First-principles data

According to PBE, a neutral Ga-on-In antisite (site 1 of 3) in In$_{3}$Ga$_{2}$Al$_{3}$N$_{8}$ [P3m1] (48-atom cell, from the pure elements) has a formation energy of -1.58 eV.
According to vdW-DF-cx, a neutral missing Cu atom in Na$_{2}$CuTiS$_{4}$ [P-6m2] (32-atom cell, from the pure elements) (remark: doubtful: it includes the strain energy of another functional's geometry) has a formation energy of 0.63 eV.
At the PBE level, a neutral S vacancy (site 4 of 6) in MgZn5S6 [Cm] (36-atom cell, from the pure elements) shows a formation energy of 3.64 eV.
At the PET-OMat-S (machine-learned potential) level, a neutral Si-on-Co antisite in IrCoSi$_{2}$ [P2$_{1}$] (32-atom cell, from the pure elements) shows a formation energy of 3.52 eV.